Cl at the Σ3 (112)[1-10] symmetric tilt grain boundary in fcc Ir, 1.38 solute atoms per nm² / r²SCAN (remark: this method missed its lab check) / impurity segregation energy at its preferred segregation site, relative to its preferred site in bulk iridium (negative if bound): -1.72 eV